1. zinc blende gallium monoarsenide, iodine-on-arsenic substitution, chemical potentials referenced to the elemental phases: rev-vdW-DF2 with HSE06 band edges (remark: not converged with the cell's size; not checked against measurements) formation energy with Fermi level in mid gap 1.74 eV, most stable charge with Fermi level in mid gap 2 e